Simulation summary

germanium jump along Si⁰→Si³⁺→O in Si(110)/SiO$_2$ interface model D (entry 12: Si-Si distance 2.36 Å, Si-O-Si angle 127°) | HSE06 (CP2K, on a learned potential's structure, auxiliary basis: admm-tz2p) | reaction energy of the hop 3.89 eV
sulfur hop along Sn–Se–Ge, with Sn substituted for Si¹⁺, Se for O and Ge for Si⁴⁺, in model C of the Si(111)/SiO$_2$ interface (across site 20, Si–O–Si bond angle of 135°) | PET-MAD (a learned potential) | reaction energy of the hop 0.06 eV | E$_m$ 1.03 eV